DFT results

crystal	symmetry	system	method	remark	result
L12 Ni3Pt	Pm-3m, no. 221	Ca_Ni, 1 in 24	SOGGA11	-	mean density of states in a window of roughly ±0.4 eV centred on E_F 1.566 states/eV per atom; spin polarisation near the Fermi level -45.53 %; largest single-site spin moment (m_max) 0.761 Bohr magnetons
ScSbNi2O6	R3	Zn substituting for Ni (site 2 of 2), 1 in 8	OFR2	doubtful: it includes the strain energy of another functional's geometry	ΔE_sub -1.04 eV
LaNi2O4	C2/c, no. 15	Zr_La, 1 in 4	r²SCAN	-	net magnetic moment of the simulation cell (spin only) 3 Bohr magnetons; largest single-site spin moment (m_max) 0.418 Bohr magnetons
Pt2Si	P31m, no. 157	Pb_Si (9-fold site), 1 in 9	r2SCAN+SOC	-	mean density of states in a window of roughly ±0.4 eV centred on E_F 0.192 states/eV per atom
BeCu	Pm-3m	(110) surface, 9.4 Å film	TM	-	mean density of states in a window of roughly ±0.2 eV centred on E_F 0.266 states/eV per atom
Cu2O	Cmcm, no. 63	(100) slab, 5.5 Å film	MACE-MPA-0 (machine-learned potential)	-	surface energy γ 0.80 J m⁻²
AlAu2Hf	P63/mmc, no. 194	-	r2SCAN+SOC	doubtful: it includes the strain energy of another functional's geometry	formation energy -0.56 eV/atom
CrP2Ru	Pmc21, no. 26	(110) slab, 8.1 Å film	r²SCAN	-	surface energy γ 0.94 J m⁻²
Zn4HfSnO8	P2/m	N substituting for O (next to 2 Sn and 2 Zn), 1 in 16	HSE	-	ΔE_sub 4.87 eV
AsN2U2	P-3m1, no. 164	(11-20) slab, 5.7 Å film	GGA-PBEsol	-	E_vac − E_F 3.05 eV
Nb2PdZr2	I4/mmm, no. 139	(101) slab, 9.8 Å film	BEEF-vdW	-	E_vac − E_F 3.47 eV
Hg3Te7Zn4	Cm, no. 8	Ga_Zn (site 3 of 4), 25% Ga	GGA-PBEsol	-	calculated E_LUMO − E_HOMO 0.000 eV
hexagonal Si2W	-	Ge_Si, 1 in 18	r2SCAN+D3(BJ)-ATM	-	ΔE_sub 0.86 eV
AsCuGa2Te2	I-4m2, no. 119	(100) slab, 4.2 Å film	r²SCAN	-	IP 4.24 eV
Bi2LaLi2Na	C2/m, no. 12	K_Na, 1 in 4	r²SCAN	-	unit-cell edge length a 8.402 Å; unit-cell parameter b 4.848 Å; c-axis length 7.878 Å; avg. dopant–NN distance (14 neighbors) 3.401 Å; change in cell volume per atom 2.775 %
Cu2La2O5	C2/m, no. 12	-	GGA-PBEsol	-	formation energy -2.21 eV/atom